DFT results

[RPBE + harmonic transition-state theory on rescaled rev-vdW-DF2 geometries and vibrations] inward diffusion of P at the TiN(100) surface, θ = 1.4 P atoms nm⁻², penetration from the preferred surface site to the preferred site 2.15–4.3 Å deep (remark: not checked against measurements; the saddle leads to a state with a displaced host atom): lg(k/s⁻¹) at 200 °C = -81.7, lg(k/s⁻¹) at 300 °C = -65.4, lg(k/s⁻¹) at 400 °C = -53.9